Calculated properties

With r²SCAN+rVV10, we obtain for one Mo atom on free-standing monolayer 1H-WSe2 with O in place of one Se of the upper face (at the transition state for passing through) a Δz from the sheet mid-plane (positive upward) of -2.48 Å, a q$_{Bader}$(Mo) of 0.67 e, a m$_{Hirshfeld}$(Mo) of 1.65 Bohr magnetons, a net spin magnetization of 2 Bohr magnetons, a distance of closest approach between Mo and Se atoms of 2.38 Å and a distance of closest approach between Mo and W atoms of 2.55 Å.
Calculations on single Li atom on freestanding monolayer 1H-MoTe$_2$ with an O_Te substitutional defect in the upper face (at the energy maximum along the penetration reaction coordinate) with r²SCAN+rVV10 yield a Δz from the sheet mid-plane (positive upward) of -0.90 Å, a q$_{Bader}$(Li) of 0.80 e, a m$_{Hirshfeld}$(Li) of 0.02 Bohr magnetons, a net spin magnetization of 1 Bohr magnetons, a distance of closest approach between Li and Te atoms of 2.38 Å and a distance of closest approach between Li and Mo atoms of 2.41 Å.
With r²SCAN+rVV10, we obtain for one Zn atom on free-standing monolayer 1H-MoSe2 with one Se vacancy in the upper face (where it lands from above) (remark: this method missed its lab check) a Δz from the sheet mid-plane (positive upward) of 1.72 Å.
With r²SCAN+rVV10, we obtain for a single Rh atom on free-standing 1L 1H-MoS$_2$ with one S vacancy in the upper face at ε = +6% (biaxial tension) (at the energy maximum along the penetration reaction coordinate) a Δz from the sheet mid-plane (positive upward) of -0.62 Å, a q$_{Bader}$(Rh) of -0.01 e, a m$_{Hirshfeld}$(Rh) of 0.01 Bohr magnetons, a net spin magnetization of 1 Bohr magnetons, a distance of closest approach between Rh and S atoms of 2.22 Å and a distance of closest approach between Rh and Mo atoms of 2.46 Å.
With r²SCAN+rVV10, we obtain for single K atom on Se-deficient freestanding monolayer 1H-WSe$_2$, one Se atom removed from the top surface (adsorption site on approach from below) (remark: this method missed its lab check) a Δz from the sheet mid-plane (positive upward) of -4.21 Å.
Calculations on Zn adatom on free-standing 1L 1H-WSe$_2$ with one V_W point defect (adsorption site on approach from below) with r²SCAN+rVV10 (remark: this method missed its lab check) yield a Δz from the sheet mid-plane (positive upward) of 0.00 Å.
With r²SCAN+rVV10, we obtain for one Cu atom on free-standing monolayer 1H-MoS2 with one S vacancy in the upper face (where it lands from below) (remark: this method missed its lab check) a Δz from the sheet mid-plane (positive upward) of -2.69 Å.
With r²SCAN+rVV10, we obtain for one Ti atom on free-standing monolayer h-BN with a single N vacancy (at the transition state for passing through) a Δz from the sheet mid-plane (positive upward) of 0.00 Å, a q$_{Bader}$(Ti) of 1.51 e, a m$_{Hirshfeld}$(Ti) of 0.38 Bohr magnetons, a net spin magnetization of 1 Bohr magnetons, a distance of closest approach between Ti and N atoms of 1.90 Å and a distance of closest approach between Ti and B atoms of 1.95 Å.
Calculations on single Pb atom on freestanding h-BN monolayer with a 21.8° tilt grain boundary of pentagon-heptagon (5-7) pairs containing B-B bonds (adsorption site on approach from below) with r²SCAN+rVV10 (remark: this method missed its lab check) yield a Δz from the sheet mid-plane (positive upward) of -2.71 Å.
With r²SCAN+rVV10, we obtain for single Ti atom on freestanding monolayer 1H-MoTe$_2$ with an O_Te substitutional defect in the upper face (at the energy maximum along the penetration reaction coordinate) a Δz from the sheet mid-plane (positive upward) of -2.31 Å, a q$_{Bader}$(Ti) of 1.17 e, a m$_{Hirshfeld}$(Ti) of 0.92 Bohr magnetons, a net spin magnetization of 2 Bohr magnetons, a distance of closest approach between Ti and Mo atoms of 2.50 Å and a distance of closest approach between Ti and Te atoms of 2.53 Å.
With r²SCAN+rVV10, we obtain for one Au atom on free-standing monolayer 1H-MoTe2 with O in place of one Te of the upper face (where it lands from above) (remark: this method missed its lab check) a Δz from the sheet mid-plane (positive upward) of 3.69 Å.
Calculations on single Y atom on S-deficient freestanding monolayer 1H-TaS$_2$, one S atom removed from the top surface (as adsorbed, incident from above) with rev-vdW-DF2 (remark: the same calculation in r2SCAN+rVV10 missed its lab check) yield a Δz from the sheet mid-plane (positive upward) of 2.50 Å.